Calculated properties

tantalum vanadium nitride (TaVN₂) (Imm2, no. 44) | PET-OMAD-S (machine-learned potential) | ΔE_f -1.36 eV per atom
intermetallic WNi (R3̄m, no. 166) | LDA | ΔE_f 0.25 eV per atom
lead titanium tin oxide (Pb₂TiSnO₆) (Pmm2, no. 25) | PBEsol (remark: doubtful: it includes the strain energy of another functional's geometry) | ΔE_f -1.87 eV per atom
zirconium molybdenum nitride (ZrMoN₂) (P6̄m2, no. 187) | r²SCAN+D3(BJ)+SOC | ΔE_f -1.06 eV per atom
Ga₂NP (P3m1, no. 156) | PBE+D3 (remark: doubtful: it includes the strain energy of another functional's geometry) | ΔE_f -0.24 eV per atom
AgAlSe₂ (silver aluminium diselenide) (Pm, no. 6) | PET-MAD-S 1.6 (machine-learned potential) | ΔE_f -0.30 eV per atom
hafnium chromium nitride (Hf₂CrN₃) (P3̄m1, no. 164) | PBE | ΔE_f -1.28 eV per atom
niobium tungsten sulfide (NbW₃S₈) (Pmm2, no. 25) | LDA (remark: doubtful: it includes the strain energy of another functional's geometry) | ΔE_f -1.08 eV per atom
Al₂B₂SbP₃ (Fmm2, no. 42) | r2SCAN (remark: doubtful: it includes the strain energy of another functional's geometry) | ΔE_f -0.14 eV per atom
GaB₃SbP₃ (R3m, no. 160) | PBE+D3 (remark: doubtful: it includes the strain energy of another functional's geometry) | ΔE_f -0.01 eV per atom
tantalum niobium nitride (Ta₂NbN₃) (P6̄2m, no. 189) | PBE+rVV10L (remark: doubtful: it includes the strain energy of another functional's geometry) | ΔE_f -1.28 eV per atom
In₈As₅Sb₃ (Pm, no. 6) | PET-OMat-S (machine-learned potential) | ΔE_f -0.17 eV per atom
silver indium sulfide (AgIn₅S₈) (F4̄3m, no. 216) | PBEsol | ΔE_f -0.56 eV per atom
intermetallic Nd₃Co₄Ga₄ (I4̄3m, no. 217) | PBE | ΔE_f -0.43 eV per atom
GeSiCSn (R3m) | rev-vdW-DF2 | ΔE_f 0.20 eV per atom
GaAs (P63/mmc) | PBEsol | ΔE_f -0.03 eV per atom [observed: GaAs (F-43m): formation enthalpy = -17 kcal/mol, or -0.369 eV/atom (298 K)]
manganese iron titanium oxide (MnFeTi₂O₆) (R3, no. 146) | vdW-DF2 (remark: not the ground state; doubtful: it includes the strain energy of another functional's geometry) | ΔE_f -2.63 eV per atom
SnGeS₂ (R3̄m, no. 166) | PBE | ΔE_f -0.30 eV per atom
MoSi₂C₃ (Imm2, no. 44) | LDA (remark: doubtful: it includes the strain energy of another functional's geometry) | ΔE_f 0.27 eV per atom
lead hafnium tin oxide (Pb₂HfSnO₆) (P4/mmm, no. 123) | PBE | ΔE_f -1.91 eV per atom
barium manganese palladium boride (BaMnPd₃B) (Pnma, no. 62) | PBE | ΔE_f -0.30 eV per atom
Sn6N (P-31c) | PBEsol (remark: doubtful: it includes the strain energy of another functional's geometry) | ΔE_f 0.14 eV per atom
barium hafnium aluminum arsenide (Ba₃Hf₃Al₂As₂) (P4̄m2, no. 115) | PBEsol (remark: doubtful: it includes the strain energy of another functional's geometry) | ΔE_f 0.13 eV per atom
ruthenium nickel germanide (RuNiGe₂) (Pmn2₁, no. 31) | PBE | ΔE_f -0.30 eV per atom
nantokite (copper monochloride) | PBE+D3(BJ) | ΔE_f -0.40 eV per atom [observed: formation enthalpy = -137.2 kJ/mol (nantokite, 298 K)]
strontium calcium zirconium oxide (SrCaZr₂O₆) (Pmm2, no. 25) | MACE-MPA-0 (machine-learned potential) | ΔE_f -3.33 eV per atom
sodium cadmium silicide (Na₂CdSi) (F4̄3m, no. 216) | PBE | ΔE_f 0.04 eV per atom
GeSiO₃ (Amm2, no. 38) | PW91 (remark: doubtful: it includes the strain energy of another functional's geometry) | ΔE_f -1.85 eV per atom
aluminum indium arsenide (AlInAs₂) (P3̄m1, no. 164) | rVV10 | ΔE_f 0.01 eV per atom
indium aluminum oxide (InAl₃O₆) (R3̄, no. 148) | r²SCAN+D3(BJ)-ATM | ΔE_f -2.89 eV per atom
AuAg2In2 (Aea2) | PET-OMAD-S (machine-learned potential) | ΔE_f 0.03 eV per atom
Al₂B₃N₃P₂ (Cm, no. 8) | PBE | ΔE_f -0.54 eV per atom